Calculated properties

According to isotropic Eliashberg theory in r2SCAN, the palladium beryllium silicide Pd4Be7Si [P-3m1, #164] (spin-orbit: if heavy) has a superconducting temperature by isotropic Eliashberg theory in r2SCAN, with any correction for spin-orbit coupling of 1.1 K.